| Crystal | Space group | System | Method | Remark | Result |
|---|---|---|---|---|---|
| In-Ga-Zn oxide (amorphous, 1:4:1 metal atomic ratio) | - | In atom (bonded to 5 O and 1 H; to 6 O without the defect; 2.00 Å from the defect) at an O vacancy holding one H (charge -1; as H on metal; the missing O was bonded to 1 In, 1 Ga and 2 Zn; nearest metals Zn at 1.9 Å, Zn at 2.0 Å, Ga at 2.2 Å, In at 2.2 Å and Ga at 3.4 Å) | DFT (r2SCAN) | not checked against measurements; a learned potential made the glass; metals trap two of the electrons, and in HSE06 such forms are almost never as stable as charge +1; includes a lasting rearrangement of the glass; without the cell's charged background, about 0.2 eV higher per unit of positive charge; with the core hole its sign may differ | initial-state indium 1s core-electron binding energy minus its mean value in the film without defects 0.25 eV; initial-state ΔBE(In 1s) vs. the same atom without the defect 0.11 eV |
| NbN | P-6m2 | Fe migration by the vacancy mechanism, on N's site, paired with a vacancy of N | DFT (r2SCAN) | - | Bader atomic charge of iron in the transition-state configuration -1.12 e; transition-state iron magnetic moment 0 Bohr magnetons; defect relaxation volume in the saddle-point configuration 11.4 Å^3; closest Fe-N contact in the saddle-point configuration 2.07 Å; closest Fe-Nb contact in the saddle-point configuration 2.21 Å |
| amorphous GaZnO_x (Ga/Zn = 1/1) | - | Ga atom (bonded to 4 O at 1.85 to 1.93 Å), non-defective cell, melt-quench realization 4 | LAK on r2SCAN geometries | such values missed their lab check; a learned potential made the glass; the sign means little, as η is near 1 | nuclear quadrupole coupling constant C_Q of ⁷¹Ga 18.0 MHz |
| α-cristobalite SiO2(101) with 4.9 single silanols per nm² | - | band of the O-H stretch of OH bonded to Hf (the lower in wavenumber of 2 such; one mode per cell) at the reacting site after the step Hf-O-H* + SiMe3(NMe2) → Hf-O-SiMe3* + HNMe2 (earlier: HfCl4 binds at O-H and loses Cl as HCl, then H2O replaces the grafted group's Cl with OH, releasing HCl (three times)), 1.6 nm² cell | r2SCAN+rVV10 | the product may have lower forms | mean bond distance of the stretching bonds 0.962 Å; Cartesian IFC between the bonded atoms in the bond direction 49.7 eV/Å² |
| amorphous InGaO_x (In/Ga = 2/1) | - | O atom (bonded to 2 In and 1 Ga; 3.64 Å from the defect) at an O vacancy (charge +2; the missing O was bonded to 1 In and 2 Ga; nearest metals Ga at 2.1 Å, Ga at 2.2 Å, In at 2.3 Å, Ga at 3.2 Å and In at 3.5 Å) | HSE06 on r2SCAN geometries | such values missed their lab check; a learned potential made the glass | electric quadrupole coupling constant C_Q of the O-17 nucleus -3.01 MHz |
| In:HfO2 in the non-polar Pbcn phase, with In on 6.25% of cation sites and compensating V_O on 1.56% of O sites | - | lattice-matched to the polar phase's (001) plane under 0% biaxial strain, own minimum-energy orientation, cation disorder from a single Hf30In2O63 SQS | r2SCAN+rVV10 | - | average volume per cation 36.71 Å^3; mean biaxial stress (tension positive) 4.3 GPa |
| first transition state in the aqueous cleavage of the Si-N bond of Si(OSi(OH)3)(OH)2-NHSiH3 (a cluster model of nitride with silica on it) by F⁻ with NH4⁺ | - | 3 further explicit waters, etchant at 1 mol/L, its parts already together, associative path; at this point: Si-F forms | ωB97M-V/SMD//B3LYP-D4 | - | WBI(Si–N_leaving) 0.80; charge of the central Si in Knizia's intrinsic atomic orbital scheme 1.87 e; leaving N atom charge (IAO) -1.18 e; Wiberg bond index of the forming Si–F bond 0.18 |
| hexagonal gallium nitride | - | In_Ga-Mn_Ga complex, charge +2, spin 1, about C1 symmetry, nucleus: Ga with 4 N at 1.92 to 2.04 Å, 3.24 Å from the atom with the most spin, mean of 2 alike | hybrid DFT (HSE06) | - | ⁶⁹Ga quadrupole coupling constant 33.1 MHz; EFG asymmetry parameter η 0.11; net spin within the atom's Voronoi cell 0.008 electrons; s-projected spin magnetization within the atom's PAW sphere 0.003 electrons; atomic p spin population ρp (PAW sphere) 0.006 electrons |